Calculated properties

DFT (r2SCAN) predicts that La3Rh4Sn4 in I-43m has a nearest-neighbour Rh–Sn distance of 2.53 Å and a nearest-neighbour La–Sn distance of 3.31 Å. r²SCAN+rVV10 gives YTlCs2Br6 in P2_1/c a nearest-neighbour Y–Br distance of 2.79 Å, a nearest-neighbour Tl–Br distance of 3.20 Å and a nearest-neighbour Cs–Br distance of 3.58 Å.